Relaxed structures from a DFT study of these cases:
- the reaction Ga(NH2)* + F* + NH3(g) → Ga(NH2)2* + HF(g) at a top Ga atom (originally bonded to 3 F and 2 O) on fluorinated β-Ga2O3(010), with 11.6 F per nm²
- the reaction Ga(NH2)2* + F* → Ga vacancy + GaF(NH2)2(g) at a top Ga atom (originally bonded to 3 F and 2 O) on fluorinated β-Ga2O3(010), with 11.6 F per nm²
- the reaction Ga* + 3 F* → Ga vacancy + GaF3(g) at a top Ga atom (originally bonded to 3 F and 2 O) on fluorinated β-Ga2O3(010), with 11.6 F per nm²
- the reaction Ga* + 3 F* + 2 NH3(g) → Ga vacancy + GaF(NH2)2(g) + 2 HF(g) at a top Ga atom (originally bonded to 3 F and 2 O) on fluorinated β-Ga2O3(010), with 11.6 F per nm²
- the vacancy left by removing a top Ga atom (originally bonded to 3 F and 2 O) and 3 F on fluorinated β-Ga2O3(010), with 11.6 F per nm²
- a top Ga atom (originally bonded to 3 F and 2 O) carrying 1 NH2 (the surface has 1 F fewer) on fluorinated β-Ga2O3(010), with 11.6 F per nm²
- a top Ga atom (originally bonded to 3 F and 2 O) carrying 2 NH2 (the surface has 2 F fewer) on fluorinated β-Ga2O3(010), with 11.6 F per nm²

They can include metastable forms and reference structures, such as a clean host or a free molecule. Learned potentials proposed many of the starting structures, and made any amorphous part.

A slab (F30Ga48H4N2O56), relaxed in r2SCAN+rVV10 with the first 48 atoms held:
140
Lattice="11.595 0 0 -2.9132 11.8541 0 0 0 30" pbc="T T F"
F 0.421 1.846 6.002
F 6.207 1.847 6.006
F 2.45 10.017 6.001
F 8.243 10.016 6
F 1.438 5.93 6.186
F 7.235 5.929 6.186
F 4.337 5.929 6.371
F 10.134 5.93 6.371
Ga 0.072 5.023 7.224
Ga 5.868 5.022 7.224
Ga 2.802 6.839 7.224
Ga 8.6 6.838 7.224
F 1.545 0.019 7.572
F 7.342 0.02 7.572
Ga 1.18 1.976 7.566
Ga 6.975 1.976 7.567
O 1.456 3.825 7.609
F 4.438 3.794 7.647
O 7.253 3.825 7.608
F 10.237 3.793 7.646
O 1.418 8.035 7.608
O 7.216 8.034 7.609
F -1.565 8.067 7.646
F 4.232 8.066 7.645
Ga 1.692 9.885 7.566
Ga 7.489 9.884 7.566
F 1.327 11.842 7.574
F 7.126 11.844 7.573
O 0.003 5.939 8.832
O 2.871 5.923 8.832
O 5.801 5.938 8.832
O 8.669 5.922 8.832
O 2.711 2.022 8.922
O 8.508 2.022 8.923
Ga 2.882 4.02 8.894
Ga 8.68 4.019 8.893
Ga -0.009 7.841 8.893
Ga 5.79 7.84 8.894
O 0.161 9.838 8.921
O 5.959 9.839 8.92
Ga 4.268 1.071 9.055
Ga 10.066 1.071 9.054
O 0.104 1.823 9.086
O 5.9 1.823 9.087
O 2.77 10.037 9.085
O 8.567 10.038 9.085
Ga -1.396 10.79 9.053
Ga 4.402 10.79 9.053
Ga -0.042 4.846 10.314
Ga 5.761 4.844 10.313
Ga 2.914 7.014 10.32
Ga 8.71 7.003 10.325
O 4.157 3.962 10.374
O 9.95 3.966 10.372
O -1.286 7.896 10.373
O 4.519 7.894 10.376
O 7.32 3.833 10.481
O 1.536 3.853 10.46
O 1.344 8.017 10.468
O 7.138 8.009 10.469
O 4.258 0.065 10.588
O 10.062 0.053 10.583
Ga 7.13 1.845 10.601
Ga 1.337 1.858 10.551
Ga 1.54 10.007 10.563
Ga 7.337 10.001 10.564
O -1.393 11.802 10.587
O 4.403 11.789 10.604
O 0.058 5.892 11.838
Ga 8.772 4.037 11.892
Ga 2.975 4.08 11.878
O 5.854 5.869 11.854
O 2.833 5.995 11.867
O 8.601 5.961 11.855
Ga -0.105 7.804 11.885
Ga 5.702 7.79 11.888
O 2.771 2.091 11.984
O 8.573 2.08 11.988
O 0.094 9.782 11.979
O 5.898 9.774 12.001
Ga 4.339 1.076 12.131
Ga 10.128 1.077 12.123
O 5.963 1.921 12.149
O 0.138 1.977 12.051
O 2.71 9.925 12.08
O 8.526 9.881 12.073
Ga -1.475 10.785 12.133
Ga 4.328 10.791 12.171
O 4.234 4.052 13.372
O 10.004 4.135 13.368
Ga 0.03 4.908 13.376
Ga 5.851 4.858 13.373
Ga 2.829 7.026 13.389
Ga 8.635 6.964 13.388
O -1.337 7.735 13.375
O 4.475 7.737 13.374
Ga 1.377 1.936 13.517
O 1.595 3.969 13.466
O 1.264 7.942 13.512
O 7.086 7.92 13.511
O 1.466 0.03 13.612
O 4.294 0.031 13.648
O 7.379 3.881 13.579
Ga 7.282 9.935 13.561
Ga 1.466 9.971 13.57
O 7.251 11.843 13.608
Ga 7.132 1.862 13.725
O 4.391 11.807 13.71
F -0.137 2.218 14.773
Ga 3.065 4.005 14.832
F 2.992 9.706 14.754
O 0.041 9.761 14.827
F 8.836 9.752 14.824
O 8.69 2.095 14.856
O 2.682 2.181 14.876
Ga 8.936 3.941 14.882
F 0.09 5.943 14.887
F 2.79 5.929 14.885
F 5.892 5.91 14.884
F 8.587 5.916 14.889
Ga -0.242 7.92 14.874
Ga 5.577 7.854 14.878
O 5.92 9.681 14.883
Ga 10.106 0.925 15.209
Ga 4.073 1.004 15.221
Ga -1.335 10.993 15.241
N 5.765 1.937 15.306
Ga 4.571 10.837 15.316
H 5.57 2.879 15.654
F 0.056 0.095 16.073
H 6.292 1.484 16.057
F 4.027 4.042 16.319
F 6.044 11.815 16.294
F 4.77 7.747 16.426
N 0.024 11.841 16.445
F 9.621 4.104 16.482
F -0.882 7.803 16.496
F 3.457 11.447 16.557
H 0.504 11.094 16.943
H 2.546 0.632 17.128

A slab (F30Ga48H4N2O56), relaxed in r2SCAN+rVV10 with the first 48 atoms held:
140
Lattice="11.595 0 0 -2.9132 11.8541 0 0 0 30" pbc="T T F"
F 0.421 1.846 6.002
F 6.207 1.847 6.006
F 2.45 10.017 6.001
F 8.243 10.016 6
F 1.438 5.93 6.186
F 7.235 5.929 6.186
F 4.337 5.929 6.371
F 10.134 5.93 6.371
Ga 0.072 5.023 7.224
Ga 5.868 5.022 7.224
Ga 2.802 6.839 7.224
Ga 8.6 6.838 7.224
F 1.545 0.019 7.572
F 7.342 0.02 7.572
Ga 1.18 1.976 7.566
Ga 6.975 1.976 7.567
O 1.456 3.825 7.609
F 4.438 3.794 7.647
O 7.253 3.825 7.608
F 10.237 3.793 7.646
O 1.418 8.035 7.608
O 7.216 8.034 7.609
F -1.565 8.067 7.646
F 4.232 8.066 7.645
Ga 1.692 9.885 7.566
Ga 7.489 9.884 7.566
F 1.327 11.842 7.574
F 7.126 11.844 7.573
O 0.003 5.939 8.832
O 2.871 5.923 8.832
O 5.801 5.938 8.832
O 8.669 5.922 8.832
O 2.711 2.022 8.922
O 8.508 2.022 8.923
Ga 2.882 4.02 8.894
Ga 8.68 4.019 8.893
Ga -0.009 7.841 8.893
Ga 5.79 7.84 8.894
O 0.161 9.838 8.921
O 5.959 9.839 8.92
Ga 4.268 1.071 9.055
Ga 10.066 1.071 9.054
O 0.104 1.823 9.086
O 5.9 1.823 9.087
O 2.77 10.037 9.085
O 8.567 10.038 9.085
Ga -1.396 10.79 9.053
Ga 4.402 10.79 9.053
Ga -0.032 4.848 10.321
Ga 5.763 4.853 10.325
Ga 2.906 7.01 10.324
Ga 8.704 7.01 10.323
O 4.161 3.97 10.374
O 9.954 3.975 10.375
O -1.285 7.888 10.377
O 4.511 7.891 10.373
O 1.541 3.848 10.468
O 7.335 3.854 10.471
O 1.334 8.009 10.467
O 7.132 8.013 10.472
O 4.265 0.064 10.595
O 10.064 0.061 10.588
Ga 1.344 1.856 10.559
Ga 7.137 1.859 10.562
Ga 1.53 10.006 10.557
Ga 7.331 10.004 10.564
O -1.393 11.796 10.589
O 4.409 11.801 10.586
Ga 2.991 4.07 11.892
Ga 8.782 4.082 11.891
O 0.064 5.865 11.866
O 5.862 5.88 11.867
O 2.817 5.981 11.863
O 8.604 5.997 11.871
Ga -0.111 7.777 11.892
Ga 5.679 7.792 11.89
O 2.793 2.082 11.983
O 8.586 2.094 11.982
O 0.083 9.768 11.977
O 5.88 9.775 11.985
Ga 10.159 1.092 12.125
O 0.171 1.97 12.072
O 5.964 1.965 12.077
O 2.709 9.894 12.066
O 8.498 9.892 12.088
Ga -1.489 10.77 12.129
Ga 4.309 10.783 12.131
Ga 4.363 1.077 12.152
O 4.233 4.105 13.375
O 10.017 4.12 13.372
Ga 0.064 4.85 13.398
Ga 5.856 4.876 13.403
Ga 2.821 6.978 13.404
Ga 8.612 7.011 13.402
O 4.447 7.745 13.373
O -1.347 7.755 13.383
O 1.627 3.908 13.528
O 7.409 3.923 13.534
O 1.262 7.926 13.515
Ga 1.437 9.938 13.54
O 1.444 0.003 13.615
O 7.266 0.014 13.616
O 10.12 0.01 13.615
Ga 1.452 1.905 13.552
Ga 7.23 1.916 13.558
O 7.059 7.967 13.555
Ga 7.218 9.967 13.567
O 1.412 11.838 13.634
O 2.875 2.072 14.845
F 5.699 2.111 14.812
O 8.653 2.118 14.849
F -0.106 2.177 14.783
F 2.953 9.704 14.791
O 0.037 9.752 14.84
O 5.784 9.775 14.848
F 8.789 9.751 14.847
Ga 3.154 3.917 14.881
Ga 8.93 3.966 14.879
F 0.086 5.933 14.88
F 2.805 5.897 14.887
F 8.585 5.931 14.887
F 5.878 5.954 14.89
Ga -0.239 7.904 14.878
Ga 5.522 7.926 14.886
Ga 10.051 0.934 15.224
Ga -1.376 10.963 15.233
Ga 4.411 10.98 15.248
Ga 4.245 0.809 15.304
F 11.492 0.072 16.104
F 8.758 0.028 16.297
N 2.959 11.845 16.312
F 3.818 4.041 16.497
F 9.627 4.094 16.478
F -0.857 7.789 16.511
F 4.792 7.792 16.47
N -0.148 11.853 16.471
H 6.297 0.742 16.856
H 2.322 0.762 16.977
H 2.639 11.157 16.992
H 0.155 11.16 17.151
